Computed values

CoNiPd₂ (space group Pmm2) by r²SCAN (remark: doubtful: it relaxed to a cell whose proportions differ from the given one's by over 8%) → electronic density of states near the Fermi level (within about 0.4 eV) 0.987 states/eV per atom, spin polarisation near the Fermi level -64.68 %, largest local magnetic moment (spin contribution) 2.115 μB
Ga₂S₂Te (space group I4₁md), As_Te defect, As doping level: 25% by GGA-PBEsol → net spin magnetization integrated over the cell 1 μB, largest local magnetic moment (spin contribution) 0.335 μB
rock-salt HfN (space group Fm-3m), (110) surface, 11.3 Å film by DFT-LDA → E_vac − E_F 3.2 eV; vs lab value: HfN (Fm-3m): work function 3.7 eV
vacancy-ordered double perovskite Rb2TeCl6 (space group Fm-3m), (111) surface, 6.1 Å film by HSE06@PBE → computed lowest direct band-gap energy E_dir 3.812 eV
Si₂CGe (space group R3m) by GGA-PBEsol → cell length a 3.347 Å, unit cell dimension c 18.24 Å
HfWN₂(112̄0) (space group P6̄m2), film 7.3 angstroms in thickness by GGA-PBEsol → E_vac − E_F 3.9 eV
B20 CoSi(001) (space group P2₁3), film 4.4 angstroms in thickness by SevenNet-0+D3(BJ) (machine-learned potential) → surface formation energy 2.2 J/m^2
FeAsS(010) (space group P2₁/c), film 8.4 angstroms in thickness by GGA-PBE (remark: doubtful: it includes the strain energy of another functional's geometry) → surface formation energy 1.2 J/m^2